Computed values

Formula & Symmetry & Case & Functional & Barium Bader net charge at a total defect charge of +1 [e] & Barium Bader net charge at a total defect charge of -1 [e] \\
\hline
ordered In₀.₁₂₅Al₀.₈₇₅N & Cm & point defect Ba_In, alloy with an ordered atomic arrangement & DFT (r2SCAN) & 1.35 & 1.24 \\